First-principles data

According to r²SCAN+rVV10, a Na(110)/SrO(001) (rock salt structure) stack has a vertical distance across the interface of 2.53 Å. According to r²SCAN+rVV10 with HSE06 band edges, a CoPt(101)/CaAl4O7(100) Schottky contact (remark: this method failed a lab check: a barrier's change between two metals on one substrate) has a Schottky barrier height for electrons of 2.46 eV and a Schottky barrier height for holes of 3.42 eV. According to r²SCAN+rVV10 with HSE06 band edges, Fm-3m NbN(100) on Fd-3m Si(100) (remark: this method failed a lab check: a barrier's change between two metals on one substrate) has a Schottky barrier height for electrons of 1.03 eV and a Schottky barrier height for holes of 0.0869 eV. At the r²SCAN+rVV10 level, Rb2PtCl6(110) on Ba3As2O8(01-12), coincidence cell 2 shows a separation work of 0.252 J m⁻², a minimum distance across the interface d_min of 2.59 Å and an interface dipole barrier of 0.387 eV.